Calculated properties

## VWIr$_2$ [#123]
LDA results
density of states within about 0.4 eV of the Fermi energy: 0.816 states/eV per atom